Computed values

When NbFeNi2(100) surface (I4/mmm, #139) (thickness t = 9.0 Å) is calculated with PBEsol, the surface energy is 2.74 J/m².
We ran r2SCAN+rVV10 on the (101) surface of BaBe2N2 (I4/mcm) (9.3 Å film) and found that its calculated smallest direct gap is 2.025 eV.
We ran r²SCAN on the (110) surface of La5PtZn4 (P4/mmm) (10.4 Å film) and found that its mean distance to the nearest neighbour is 3.068 Å, its distance between the film's outermost nuclei is 8.096 Å and its shortest distance between two atoms is 2.945 Å.
When the (001) surface of KTlCdSnTe4 (I222) (12.7 Å film) is calculated with MS1, the ionization potential is 5.58 eV.
When neutral As on the Al site (site 2 of 2) in In3Ga2Al3As8 (P222, #16) (cell size N_atoms = 32) is calculated with HSE06, the calculated widest gap near the Fermi level is 0.294 eV and the calculated gap between filled and empty levels is 0.294 eV.
When Sc8Ni6InSn (P2/m) is calculated with HSE06, the calculated band gap is 0.00 eV.
We ran PBEsol on neutral W on the Ti site (site 1 of 2) in Ti2TaW2N5 (P3m1, #156) (cell size N_atoms = 40) and found that its density of states within about 0.4 eV of the Fermi level is 0.403 states/eV per atom.
When MgGa3 (Pm-3m, #221) is calculated with WC, the density of states within about 0.2 eV of the Fermi level is 0.352 states/eV per atom and the mean Fermi velocity is 12.47 10⁵ m/s.